First-principles data

Calculations on gaseous Si(NMe2)2(OH)⁻ (singlet, anion of: bis(dimethylamido)(hydroxo)silicon) with ωB97X-D3(BJ) yield a zero-point energy of 4.839 eV.
With ωB97X-D3(BJ), we obtain for gaseous AlCl2⁻ (singlet, anion of: aluminium dichloride) a zero-point energy of 0.054 eV.
Calculations on gaseous BaBr (name: barium monobromide) with ωB97X-D3(BJ) yield a zero-point energy of 0.014 eV and a harmonic wavenumber of 226 cm-1.
Calculations on gaseous Mo(CO)⁻ (quartet, anion of: carbonylmolybdenum) with ωB97X-D3(BJ) (remark: a ground state's spin is unsure) yield a zero-point energy of 0.188 eV.
With ωB97X-D3(BJ), we obtain for gaseous Si(NEtMe)(OMe)2⁺ (singlet, cation of: (ethylmethylamido)dimethoxosilicon) a zero-point energy of 5.445 eV.
With ωB97X-D3(BJ), we obtain for gaseous MnH(CO)3⁻ (doublet, anion of: tricarbonylhydridomanganese) a zero-point energy of 0.804 eV, a lowest harmonic wavenumber of 67 cm-1 and a highest harmonic wavenumber of 2051 cm-1.
Calculations on gaseous SbH2(iPr)⁻ (doublet, anion of: dihydrido(isopropyl)antimony) with ωB97X-D3(BJ) (remark: the ion is at best metastable) yield a zero-point energy of 2.799 eV.
Calculations on gaseous OsF3⁻ (quintet, anion of: osmium trifluoride) with ωB97X-D3(BJ) yield a zero-point energy of 0.131 eV.
With ωB97X-D3(BJ), we obtain for gaseous HfFCl⁺ (doublet, cation of: chlorofluorohafnium) a zero-point energy of 0.083 eV.
With ωB97X-D3(BJ), we obtain for gaseous IrH(CO)3 (name: tricarbonylhydridoiridium) a zero-point energy of 0.884 eV, a lowest harmonic wavenumber of 33 cm-1 and a highest harmonic wavenumber of 2252 cm-1.
With ωB97X-D3(BJ), we obtain for gaseous PO2H⁻ (doublet, anion of: hydridodioxophosphorus) a zero-point energy of 0.405 eV.
Calculations on gaseous Cu(acac)(CNMe) (name: (acetylacetonato)(methyl isocyanide)copper) with ωB97X-D3(BJ) yield a zero-point energy of 4.375 eV.